- tetragonal AlNi₂Ti₂ (P4/mbm, #127), (101)-oriented surface, 9.6 Å film: r2SCAN γ_surf 2.27 J/m^2
- tetragonal AlPtRhHf (I4̄m2, #119), gallium at the aluminum position, 1 in 8: BLYP electronic DOS in a window of about ±0.4 eV centered on the Fermi energy 0.397 states/eV per atom
- monoclinic Ga₂In₂BAs₅ (Cm, #8): HSE06 min. internuclear distance 2.091 Å
- tetragonal SnMgNa₂Se₄ (I4̄, #82), (100)-oriented surface, 10.3 Å film: r2SCAN conduction band minimum below the vacuum level 4.11 eV
- CdPbAsP (Cc), (010) surface, 8.6 Å film: WC VBM depth below vacuum 4.93 eV
- NiAs-type scandium monotelluride, cadmium at the scandium position, 1 in 24: r2SCAN+rVV10 electronic DOS in a window of about ±0.4 eV centered on the Fermi energy 0.701 states/eV per atom
- Lu3Pd4 (R-3), neutral Pd vacancy (site 2 of 3), 28-atom cell, Lu-rich: PET-OMAD-S (machine-learned potential) formation energy E_f 0.07 eV
- Cd2Zn2S3Se (R3m), (11-20) surface, 6.0 Å film: r2SCAN+D4 VBM depth below vacuum 6.05 eV